Simulation summary

According to HSE06 on r2SCAN geometries, an O atom (of a hydroxyl; neighbours Ga at 1.91 Å (which has 5 O), Zn at 1.97 Å (3 O); H at 0.970 Å; 0.97 Å from the defect) at interstitial H (charge -1; as a hydroxyl; nearest metals Ga at 2.4 Å, Zn at 2.4 Å, Zn at 2.7 Å, Zn at 3.1 Å and Zn at 3.2 Å) in amorphous Ga-Zn oxide (Ga:Zn = 1:1) (remark: such values missed their lab check; a learned potential made the glass; metals trap two of the electrons, and in HSE06 such forms are almost never as stable as charge +1; includes a lasting rearrangement of the glass; the sign means little, as η is near 1) has a quadrupole coupling C_Q of ¹⁷O of 7.17 MHz and a field-gradient asymmetry η of 0.83. At the PBE0-D3(BJ)//ωB97X-D3(BJ) level, the gas-phase adduct of In(CH$_3$)$_3$ with CH$_3$OH preceding protonolysis to In(CH$_3$O)(CH$_3$)$_2$ and CH$_4$ (singlet) (remark: not checked against measurements) shows an enthalpy at 298 K relative to the separated reactants of -41.3 kJ/mol. At the r2SCAN+rVV10 level, a free-standing (101) film of 6 cation layers cut from rutile (P42/mnm) SnO2 (with 1 × (O replaced by NH) on each face per 27 Å² cell) (remark: not checked against measurements) shows a change from the bulk in the spacing between cation layers 1 and 2 (counted from the surface, mean of both faces) of -1.5 %, a change from the bulk in the spacing between cation layers 2 and 3 (counted from the surface, mean of both faces) of 0.4 % and a change from the bulk in the spacing between cation layers 3 and 4 (counted from the surface, mean of both faces) of -0.2 %. According to PBEsol + dilute-defect thermodynamics with r2SCAN vibrations, the lanthanum self-interstitial ($\mathrm{La_{i}}$) in lanthanum disilicide in I4$_1$/amd (in an open site, not as a dumbbell, lowest such form found) (remark: not checked against measurements) has a log10 of the equilibrium concentration per lattice site at 400 °C (stoichiometric crystal) of -50.9, a log10 of the equilibrium concentration per lattice site at 400 °C (0.2 at.% excess La) of -40.5 and a log10 of the equilibrium concentration per lattice site at 400 °C (0.2 at.% excess Si) of -54.5. According to r2SCAN-D4/SMD//B3LYP-D4, the aqueous cleavage of the Si-N bond of Si(NH2)2F-NHSiH3 (a cluster model of silicon nitride) by HF with acetic acid (3 further explicit waters, etchant at 1 mol/L, its parts already together, associative path) (remark: this method missed its lab check) has a Gibbs energy of the fifth transition state relative to the separated reactants (H transfer, 25 °C) of -93.1 kJ/mol, a Gibbs energy of the fifth intermediate relative to the separated reactants (adduct, 25 °C) of -107.7 kJ/mol, a Gibbs energy of the sixth transition state relative to the separated reactants (Si-N breaks, 25 °C) of -86.0 kJ/mol and a Gibbs energy of the product complex relative to the separated reactants (25 °C) of -106.0 kJ/mol. At the DFT-HSE06 level, Y$_3$Ir in Pnma (r2SCAN structure, axes c < a < b) shows a ballistic conductance per area (across the (001) plane) of 0.248 ×10¹⁵ S/m², a ballistic conductance per area (across the (100) plane) of 0.193 ×10¹⁵ S/m², a ballistic conductance per area (across the (010) plane) of 0.218 ×10¹⁵ S/m², a ballistic conductance per area (across the (110) plane) of 0.202 ×10¹⁵ S/m², a ballistic conductance per area (across the (101) plane) of 0.225 ×10¹⁵ S/m² and a ballistic conductance per area (across the (011) plane) of 0.244 ×10¹⁵ S/m². According to r2SCAN+rVV10//rev-vdW-DF2, CH$_2$CH$_2$OH(ads) on W(110) (remark: the same calculation in rev-vdW-DF2 missed its lab check) has a formation energy (against CH4(g), H2O(g) and H2(g)) of 0.82 eV. At the rev-vdW-DF2 on r2SCAN+rVV10 geometries level, one Li atom on free-standing monolayer 1H-MoSe2 with a vacancy of one Mo and all its six Se neighbours (remark: not checked against measurements; the top is a crossing of two electronic states; the empty opening is metastable; assumes that the spin changes freely; leaving the opening costs more) shows a barrier to pass through the sheet from where it lands of 0.04 eV. According to r2SCAN+rVV10, a Cl atom (bonded to Zr; accepting 2 H bonds from O) of intact adsorbed ZrCl4 on OH-terminated amorphous HfO$_2$ (6.7 OH nm⁻²) (coverage 0.84 per nm²) (remark: one small patch, and a learned potential made the glass; a bond of the surface opens) has a bond length Cl-Zr of 2.50 Å, a shortest hydrogen-bond length from H to its acceptor (accepted from O) of 2.07 Å and a height above the adsorbate-free surface's top heavy atom of 0.7 Å. According to RPBE//rev-vdW-DF2, the reaction Al(Me-amd)Cl* → AlCl* + Me-amd* on Al-terminated RuAl(100) (Me-amd: N,N'-dimethylacetamidinate) has an activation barrier from the adsorbed reactant of 0.31 eV. According to rev-vdW-DF2, aluminum ad-atom on a single freestanding sheet of 2H-phase MoS$_2$ (remark: depends on the cell's size; a carrier spreads over the cell; such values missed their lab check) has a transition level above valence band (+1/0) of 1.32 eV, a transition level below conduction band (+1/0) of 0.41 eV and a transition level relative to the vacuum level (+1/0) of -4.84 eV. According to DFT-HSE06, a threefold-coordinated Si atom with one dangling bond and three N neighbours, near the interface between Si$_3$N$_4$ and the polar faces of Al$_{0.25}$Ga$_{0.75}$N (1.0 Å into the amorphous Si3N4 from interface 2, the N face, (000-1), of Al0.25Ga0.75N against Si3N4, total charge 0, reaction: Si• + H2O → Si-OH + H) (remark: one path at one site in one model; the released atom ends up bonded, not free; not checked against measurements) has an energy of the initial state relative to the neutral dangling bond alone and H2O in the gas of 0.01 eV, an energy of the transition state relative to the neutral dangling bond alone and H2O in the gas of 1.22 eV and an energy of the final state relative to the neutral dangling bond alone and H2O in the gas of 0.43 eV. At the r2SCAN-D4//PBE0-D3(BJ) level, the gas-phase reaction InMe2I → InMe2 + I (remark: not checked against measurements) shows a bond dissociation enthalpy at 298 K of 301.7 kJ/mol. At the HSE06+rVV10 on r2SCAN+rVV10 geometries level, one Au atom on a free-standing 1H-MoTe$_2$ sheet with an isolated Mo vacancy (remark: the same calculation in r2SCAN+rVV10 missed its lab check) shows a binding energy (at its deepest site, against the free atom, positive if bound) of 4.50 eV, an energy relative to the free atom (at the transition state for passing through) of -1.70 eV, an energy relative to an adatom on the pristine sheet (at its deepest site) of -3.25 eV and an energy relative to an adatom on the pristine sheet (at the transition state for passing through) of -0.45 eV. At the optB88-vdW//rev-vdW-DF2 level, the reaction Ru(acac)2(CO)2* → Ru(acac)2(CO)* + CO* on Ru(0001) precovered with 1.3 acac per nm² (1.59 nm² cell, acac: acetylacetonate) (remark: the same calculation in rev-vdW-DF2 missed its lab check on clean surfaces' barriers) shows an activation barrier from the adsorbed reactant of 0.41 eV and an energy of the transition state less that on the clean surface, both relative to the gas of 0.19 eV. According to transition-state theory on rev-vdW-DF2//r2SCAN+rVV10, WCl5 adsorbed on a full inhibitor layer of acetic acid (bound by AcOH + OH* → C2H3O2* + H2O; 3.4 per nm²), less one molecule per cell, on amorphous SiO$_2$ surface with an OH density of 4.1 nm⁻² (1.45 nm² cell, gas at 10 Pa) (remark: not checked against measurements; one patch of a glass that a learned potential made; the slab has a lower form; with estimated vibrations) has a log10 of the equilibrium fractional coverage by the intact molecule, ignoring reactions (400 °C) of -5.8. At the transition-state theory with Eckart tunneling on PW6B95-D3(BJ)//ωB97X-D3(BJ) level, the gas-phase reaction SiCl3(CH2CH2CH3) + cyclo[OSiH2OSiH2OSiH2] → SiCl2(CH2CH2CH3)(OSiH2OSiH2OSiH2Cl) (second reactant: a molecular model of a siloxane ring of three Si; surface modeled: silica) (remark: not checked against measurements; part of the path wasn't followed, so the barrier may be higher) shows a log10 of the rate constant in cm³ molecule⁻¹ s⁻¹ (100 °C, high-pressure limit) of -31.4, a log10 of the rate constant in cm³ molecule⁻¹ s⁻¹ (200 °C, high-pressure limit) of -28.1, a log10 of the rate constant in cm³ molecule⁻¹ s⁻¹ (300 °C, high-pressure limit) of -25.8 and a log10 of the rate constant in cm³ molecule⁻¹ s⁻¹ (400 °C, high-pressure limit) of -24.2. At the HISS level, a peroxo species hosting self-trapped holes (charge state +2) in amorphous In-Ga-Zn-O (cation composition 2:1:1) (on atoms within a few Å of an O site at the top of the valence band, originally bonded to Ga at 1.84 Å, Zn at 1.87 Å, Zn at 1.89 Å) (remark: a learned potential made the glass; not checked against measurements, and a related check on crystals missed; one site in one model) shows a transition level below conduction band (+2/0) of 1.75 eV and a transition level above valence band (+2/0) of 1.30 eV. According to DFT-HSE06, silicon incorporated on the gallium sublattice ($\mathrm{Si_{Ga}}$) in zinc-blende gallium(III) arsenide (charge +1) has an on-site force constant of Si (in any direction) of 12.7 eV/Å². At the HSE06-D3(BJ)//r2SCAN+rVV10 level, the reaction Fe* + HCOOH(g) → Fe(HCOO)* + H* (on O) at a top Fe atom (originally bonded to 5 O) on α-Fe$_2$O$_3$ (01$\bar{1}$2), clean surface (1.35 nm² cell) (remark: not checked against measurements) shows a reaction energy of the ligand's uptake of -2.21 eV. At the r2SCAN on r2SCAN+rVV10 geometries level, the reaction Si-H + HF → Si-F + H2 of one molecule with one Si-H bond in Si$_{52}$N$_{56}$H$_{16}$ model of Si-rich a-SiN:H with 13% hydrogen content (at one 1.48 Å bond picked as typical, with the attacked Si bonded to 1 H, 2 N and 1 Si, and the leaving H to 1 Si) (remark: barely checked against measurements; the glass is a bond-switching model; probably about 0.2 eV too low, to judge by coupled cluster on molecules) shows a transition-state energy (relative to the free gas and the empty glass) of 1.44 eV and an activation barrier (from the molecule's lowest state beside the bond) of 2.06 eV. According to RPBE//r2SCAN+rVV10, the reaction Co* + Al(CH3)3(g) → [1 Al in Co's place, with 1 CH3 adsorbed]* + Co(CH3)2(g) at a top Co atom (originally bonded to 5 O) on adsorbate-free CoO(100) (1.42 nm² cell) (remark: not checked against measurements) has a reaction energy of the conversion of -0.12 eV. At the LAK with a full core hole on r2SCAN geometries level, an O atom (of a hydroxyl; neighbours Zn at 2.08 Å (which has 4 O), In at 2.17 Å (5 O), In at 2.31 Å (5 O); H at 1.009 Å; 1.01 Å from the defect) at interstitial H (charge +1; as a hydroxyl; nearest metals Zn at 2.4 Å, In at 2.5 Å, In at 2.6 Å, In at 2.7 Å and In at 2.7 Å) in amorphous In-Ga-Zn oxide (In:Ga:Zn = 4:1:1) (1 eV broadening, energy scale calibrated to ZnO's measured peak) (remark: such values missed their lab check; a learned potential made the glass) shows an onset of the O K-edge absorption (where the cross-section reaches 0.25 Mb) of 532.87 eV, a centroid of the O K-edge absorption (over 528 to 548 eV) of 539.61 eV, a peak energy of the O K-edge absorption (1st of 3 peaks) of 534.8 eV, a peak energy of the O K-edge absorption (2nd of 3 peaks) of 539.1 eV and a peak energy of the O K-edge absorption (3rd of 3 peaks) of 545.9 eV. At the RPBE on r2SCAN+rVV10 geometries level, a short-circuited metal-insulator-metal stack (metal: Ta(111), insulator: wurtzite Al$_{0.67}$Sc$_{0.33}$N(0001)) (8 cation planes thick, ordered alloy with zigzag chains of the rarer cation, bcc Ta strained to fit the film, single domain) (remark: not checked against measurements; the electrode is strained by up to 5.3%; an electrode reconstructed; an interface reacted) shows an out-of-plane electric field in the film (negative if it opposes the polarization) of -2.6 MV/cm. At the DFT-r2SCAN level, zirconium incorporated on the magnesium sublattice ($\mathrm{Zr_{Mg}}$) in B1 magnesia shows a Bader charge of the Zr atom (defect charge +2) of 2.60 e, a Bader charge of the Zr atom (defect charge +1) of 2.06 e and a Bader charge of the Zr atom (defect charge 0) of 1.49 e. At the ωB97M-V/SMD//B3LYP-D4 with 12 explicit outer waters level, [Cu(C$_7$H$_3$NO$_4$)(H$_2$O)$_2$] (solvent: water) (square pyramidal, doublet, ligand bound by 2 carboxyl O and 1 ring N; ligand, in any protonation state: dipicolinate) shows a total intrinsic atomic orbital charge on the outer waters of 0.01 e. At the DFT-r2SCAN level, a free-standing 0.73 nm diameter [110] nanowire of gold in Fm$\bar{3}$m (7 atoms per repeat) (remark: this method missed its lab check on elements' work functions) shows a work function of 5.03 eV. At the harmonic transition-state theory on rev-vdW-DF2 level, the reaction Co(acac)2* + H* → Co(acac)* + Hacac* on Co/Si-terminated CoSi(100) (Hacac: acetylacetone (enol), acac: acetylacetonate) (remark: this method missed its lab check on barriers; DFT didn't follow the whole path) shows a log10 of the forward rate constant in s⁻¹ (200 °C, per site at unit coverages) of 0.0, a log10 of the forward rate constant in s⁻¹ (300 °C, per site at unit coverages) of 2.5, a log10 of the forward rate constant in s⁻¹ (400 °C, per site at unit coverages) of 4.3 and a log10 of the backward rate constant in s⁻¹ (300 °C, per site at unit coverages) of 0.9. At the PBE0-D3(BJ)/SMD//B3LYP-D4 with no outer waters level, the aqueous conversion of [Cu(CH2N5)2(H2O)3] (square pyramidal, doublet, ligand bound by 2 ring N) to [Cu(CH2N5)2(H2O)2] (square planar, doublet, ligand bound by 2 ring N) (balanced by liquid water; ligand, in any protonation state: 5-aminotetrazolate) (remark: not checked against measurements) shows a standard Gibbs energy change at 25 °C of 5.2 kJ/mol. At the r2SCAN-D4//ωB97X-D3(BJ) level, F atom elimination from SnF(NH$_2$)$_3$ upon gas-phase electron capture to leave the Sn(NH$_2$)$_3$⁻ anion (remark: not checked against measurements) shows a thermochemical threshold energy at 0 K of 3.02 eV. At the r2SCAN+SOC + Boltzmann transport with a constant mean free path level, YPtAl in Pnma (r2SCAN structure, axes b < a < c) (remark: not checked against measurements) shows a transverse orbital magnetoresistance Δρ/ρ (averaged over three axes, with field times mean free path at 100 T nm) of 2.3 %, a transverse orbital magnetoresistance Δρ/ρ (averaged over three axes, with field times mean free path at 1000 T nm) of 53 %, a longitudinal orbital magnetoresistance Δρ/ρ (averaged over three axes, with field times mean free path at 100 T nm) of 0.65 % and a longitudinal orbital magnetoresistance Δρ/ρ (averaged over three axes, with field times mean free path at 1000 T nm) of 12 %. According to DFT-PBEsol, gallium incorporated on the indium sublattice ($\mathrm{Ga_{In}}$) in zinc-blende indium(III) arsenide in F$\bar{4}$3m (neutral) has a distance from Ga to As (the 4 nearest As) of 2.50 Å.